Computed values

| formula | symmetry | system | measured | functional | remark | result |
|---|---|---|---|---|---|---|
| tetragonal Sc2AsO2 | I4/mmm, No. 139 | - | - | LDA | - | calculated bandgap energy 0.00 eV |
| hexagonal ZrNiCdAl | P-6m2, No. 187 | - | - | BLYP | - | DOS near E_F (about ±0.2 eV) 0.470 states/eV per atom |
| HfZrCo2As2 | P-4m2 | - | - | HSE06 | - | calculated lowest direct band-gap energy E_dir 1.890 eV |
| rhombohedral In2Al3P5 | R3m, No. 160 | - | - | PET-OMat-S (machine-learned potential) | - | enthalpy of formation -0.44 eV per atom |
| B2NP | I-42d | -2% uniaxial strain along [100] | - | PBEsol | without LO-TO splitting | highest phonon wavenumber at q = 0 (without LO–TO splitting) 941 cm^-1 |
| YPdZn2Al | Imm2 | - | - | PBEsol | - | bulk modulus B_0 97 GPa |
| VS | P-6m2 | on the lattice of TiS | - | HSE06 | - | calculated bandgap energy 0.00 eV |
| triclinic Mo8CrW | P-1, No. 2 | - | - | PBEsol | - | average volume per atom 15.0 A^3/atom |
| tetragonal YTiSi | P4/nmm, No. 129 | - | - | PBEsol | without LO-TO splitting | highest phonon wavenumber at q = 0 (without LO–TO splitting) 302 cm^-1 |
| orthorhombic Sn5Ge4Si | Imm2, No. 44 | - | - | PBEsol | without LO-TO splitting | highest phonon wavenumber at q = 0 (without LO–TO splitting) 328 cm^-1 |
| CdSnS2 | C2/m | +1.2% biaxial strain in the (001) plane | - | r2SCAN | without LO-TO splitting | highest phonon wavenumber at q = 0 (without LO–TO splitting) 244 cm^-1 |
| tetragonal Li2ZnSnTe4 | I-42m, No. 121 | - | - | PET-OMat-S (machine-learned potential) | - | average volume per atom 31.9 A^3/atom |
| tetragonal Rb2InBr5 | P4/mmm, No. 123 | - | - | optB88-vdW | - | enthalpy of formation -1.62 eV per atom |
| BaSr3H6Br2 | Cm | - | - | optPBE-vdW | - | enthalpy of formation -1.13 eV per atom |
| Al3PAs2 | I-4m2 | +1.6% biaxial strain in the (110) plane, other dimensions held | - | r2SCAN | without LO-TO splitting | highest phonon wavenumber at q = 0 (without LO–TO splitting) 422 cm^-1 |
| rhombohedral Ti3Mo3Au2 | R32, No. 155 | - | - | HISS | - | calculated bandgap energy 0.00 eV |
| tetragonal TiPtAg | I4mm, No. 107 | constrained to the TiNiAg lattice | - | HSE12s | - | DOS near E_F (about ±0.2 eV) 0.286 states/eV per atom; ⟨v_F⟩ 5.700 10⁵ m/s |
| monoclinic InAl3Ga3P4Sb3 | Cm, No. 8 | (001) biaxial strain, ε = +3% | - | HSE06 | without LO-TO splitting | highest phonon wavenumber at q = 0 (without LO–TO splitting) 402 cm^-1 |
| BeCd3TeSe3 | R3m | - | - | MACE-MPA-0+D3(BJ) (machine-learned potential) | - | average volume per atom 26.6 A^3/atom |
| zinc-blende ZnSe | F-43m, No. 216 | -1.5% uniaxial deformation along [111] | unstrained ZnSe (zincblende, F-43m): band gap = 2.7 eV (298 K) | LDA | - | calculated lowest direct band-gap energy E_dir 0.998 eV |
| Hf2RuN | Immm | - | - | r2SCAN | - | speed of sound (shear waves, polycrystal) 2.561 km/s; Debye temperature from elastic wave velocities 340.5 K |
| hexagonal Fe3InSn2 | P6/mmm, No. 191 | - | - | PBEsol | not the ground state | single-crystal elastic constant C13 51.06 GPa; single-crystal elastic constant C33 225.5 GPa; single-crystal elastic constant C44 59.74 GPa; maximum local spin moment 1.821 μB; ν_VRH 0.261; polycrystalline longitudinal sound velocity 4.976 km/s |
| trigonal Mo4As7P | P3m1, No. 156 | - | - | r2SCAN | - | maximum zone-centre phonon frequency ω_max of the modelled cell 413.1 cm^-1; mixing energy relative to MoAs2 and MoP2 in the P-6m2 structure 6.789 meV per atom |
| ZnZr3N4 | I4/mmm | - | - | HSE06 | - | average volume per atom 11.6 A^3/atom |
| YSc3As3S | Amm2 | - | - | PET-OMAD-S (machine-learned potential) | - | bulk modulus B_0 88 GPa |
| MoP | P-6m2 | +1.5% shear strain between [0001] and [11-20] | - | r2SCAN | - | electrical resistivity at 300 K 11.2 uOhm cm |
| tetragonal Ti4WZn3 | P4/mmm, No. 123 | - | - | r2SCAN | - | enthalpy of formation -0.19 eV per atom |
| rhombohedral Te2As2Se | R-3m, No. 166 | - | - | MACE-MPA-0+D3(BJ) (machine-learned potential) | - | enthalpy of formation -0.06 eV per atom |
| PbSnS2 | R3m | - | - | revPBE0 | - | average volume per atom 28.2 A^3/atom |
| rhombohedral Sc2Ag2C | R-3m, No. 166 | - | - | PBEsol | - | minimum optical phonon frequency ω_min at the Γ point (imaginary modes negative) 71.33 cm^-1 |
| hexagonal ReRh3 | P6_3/mmc, No. 194 | - | - | PBEsol+DMFT | - | largest screened d-shell local moment in the paramagnetic phase 0.101 μB; largest instantaneous d-electron local moment 1.291 μB; quasiparticle mass renormalization 1.140 |
| tetragonal FeCu4S4 | I-42m, No. 121 | pressurized to 1.5 GPa | - | PBEsol | - | magnetic moment per atom 0.44 μ_B/atom |